{"compound": "InGaZnO4 (amorphous)", "system": "Zn atom (bonded to 4 O; 3.49 Å from the defect) at interstitial H (charge -1; as H on metal; nearest metals Zn at 1.8 Å, Ga at 1.8 Å, In at 2.1 Å, In at 2.7 Å and Zn at 3.1 Å)", "method": "r2SCAN", "remark": "not checked against measurements; a learned potential made the glass; usually not the lowest form at this charge; without the cell's charged background, about 0.2 eV higher per unit of positive charge; with the core hole its sign may differ", "initial-state zinc 1s core-electron binding energy minus its mean value in the film without defects [eV]": -0.02, "initial-state zinc 1s core-electron binding energy minus that of the same atom without the defect [eV]": -0.07}
{"compound": "amorphous In-Ga-Zn oxide (In:Ga:Zn = 1:3:6)", "system": "Zn atom (bonded to 4 O; to 5 O without the defect; 2.38 Å from the defect) at an O vacancy holding two H (charge +2; as one H on metal and a hydroxyl; the missing O was bonded to 1 Ga and 3 Zn; nearest metals Ga at 1.7 Å, Zn at 2.0 Å, Zn at 2.1 Å, Zn at 2.4 Å and Ga at 3.3 Å)", "method": "r2SCAN", "remark": "not checked against measurements; a learned potential made the glass; includes a lasting rearrangement of the glass; without the cell's charged background, about 0.2 eV higher per unit of positive charge; with the core hole its sign may differ", "initial-state zinc 1s core-electron binding energy minus its mean value in the film without defects [eV]": 0.60, "initial-state zinc 1s core-electron binding energy minus that of the same atom without the defect [eV]": 0.22}
{"compound": "amorphous In-Ga-Zn oxide (In:Ga:Zn = 1:1:4)", "system": "Zn atom (bonded to 4 O and 2 H; to 4 O without the defect; 1.79 Å from the defect) at an O vacancy holding two H (charge 0; as two H on metals; the missing O was bonded to 2 Ga and 1 Zn; nearest metals Zn at 1.9 Å, Ga at 1.9 Å, Ga at 2.1 Å, Ga at 3.0 Å and Ga at 3.1 Å)", "method": "r2SCAN", "remark": "not checked against measurements; a learned potential made the glass; includes a lasting rearrangement of the glass; with the core hole its sign may differ", "initial-state zinc 1s core-electron binding energy minus its mean value in the film without defects [eV]": 0.47, "initial-state zinc 1s core-electron binding energy minus that of the same atom without the defect [eV]": 0.40}
{"compound": "amorphous ternary oxide containing indium and zinc in a mole ratio of 1 to 3", "system": "Zn atom (bonded to 4 O; 3.19 Å from the defect) at an O vacancy (charge +2; the missing O was bonded to 1 In and 3 Zn; nearest metals Zn at 1.7 Å, In at 2.0 Å, Zn at 2.6 Å, Zn at 3.1 Å and Zn at 3.2 Å)", "method": "r2SCAN", "remark": "not checked against measurements; a learned potential made the glass; without the cell's charged background, about 0.2 eV higher per unit of positive charge; with the core hole its sign may differ", "initial-state zinc 1s core-electron binding energy minus its mean value in the film without defects [eV]": -0.17, "initial-state zinc 1s core-electron binding energy minus that of the same atom without the defect [eV]": -0.28}
{"compound": "amorphous In-Ga-Zn oxide (In:Ga:Zn = 3:1:1)", "system": "Zn atom (bonded to 4 O; 3.78 Å from the defect) at an O vacancy holding two H (charge +2; as one H on metal and a hydroxyl; the missing O was bonded to 3 In and 1 Ga; nearest metals Ga at 1.7 Å, In at 2.3 Å, In at 2.6 Å, In at 2.9 Å and In at 3.3 Å)", "method": "r2SCAN", "remark": "not checked against measurements; a learned potential made the glass; without the cell's charged background, about 0.2 eV higher per unit of positive charge; with the core hole its sign may differ", "initial-state zinc 1s core-electron binding energy minus its mean value in the film without defects [eV]": 0.10, "initial-state zinc 1s core-electron binding energy minus that of the same atom without the defect [eV]": -0.02}
{"compound": "amorphous In-Ga-Zn oxide (In:Ga:Zn = 5:1:6)", "system": "Zn atom (bonded to 4 O; 3.92 Å from the defect) at an O vacancy holding two H (charge +2; as one H on metal and a hydroxyl; the missing O was bonded to 1 In, 1 Ga and 1 Zn; nearest metals Zn at 1.7 Å, Ga at 2.0 Å, In at 2.8 Å, Zn at 3.3 Å and Zn at 3.3 Å)", "method": "r2SCAN", "remark": "not checked against measurements; a learned potential made the glass; without the cell's charged background, about 0.2 eV higher per unit of positive charge; with the core hole its sign may differ", "initial-state zinc 1s core-electron binding energy minus its mean value in the film without defects [eV]": 0.44, "initial-state zinc 1s core-electron binding energy minus that of the same atom without the defect [eV]": 0.04}
{"compound": "amorphous ternary oxide containing gallium and zinc in a mole ratio of 1 to 5", "system": "Zn atom (with a share of the trapped electrons; neighbours O at 1.97, 1.97 and 2.17 Å; nearest metal Zn at 2.53 Å; 2.25 Å from the defect) at an O vacancy (charge 0; the missing O was bonded to 4 Zn; nearest metals Zn at 1.5 Å, Zn at 1.6 Å, Zn at 2.3 Å, Zn at 2.4 Å and Zn at 3.6 Å)", "method": "r2SCAN", "remark": "not checked against measurements; a learned potential made the glass; with the core hole its sign may differ", "initial-state zinc 1s core-electron binding energy minus its mean value in the film without defects [eV]": 0.66, "initial-state zinc 1s core-electron binding energy minus that of the same atom without the defect [eV]": 0.43}
{"compound": "amorphous mixed oxide of indium, gallium and zinc in the atomic proportions 1:1:2", "system": "Zn atom (bonded to 4 O; 2.47 Å from the defect) at an O vacancy holding two H (charge +2; as one H on metal and a hydroxyl; the missing O was bonded to 2 In and 2 Zn; nearest metals In at 2.0 Å, Zn at 2.5 Å, In at 2.8 Å, Zn at 3.1 Å and Zn at 3.5 Å)", "method": "r2SCAN", "remark": "not checked against measurements; a learned potential made the glass; without the cell's charged background, about 0.2 eV higher per unit of positive charge; with the core hole its sign may differ", "initial-state zinc 1s core-electron binding energy minus its mean value in the film without defects [eV]": 0.21, "initial-state zinc 1s core-electron binding energy minus that of the same atom without the defect [eV]": 0.20}